DFT results

Calculations on Nb15Ga (Pm-3m) with OFR2 yield a calculated band gap of 0.00 eV. With DFT-PBEsol, we obtain for Sc3C2Ge (P63/mmc, no. 194) (-2.25% biaxial strain in the (11-20) plane, other dimensions held) a calculated band gap of 0.00 eV.